orthorhombic NbMo (Cmmm), +3% (100) biaxial strain, out-of-plane dimension fixed by PET-OMat-S (machine-learned potential) -> lowest q = 0 optical phonon frequency ν_opt (minus sign if imaginary) 166.0 cm⁻¹
Ag5NBr2 (R-3m) by DFT-PBEsol -> near-Fermi-level density of states (DOS, window half-width ≈ 0.2 eV) 0.230 states/eV per atom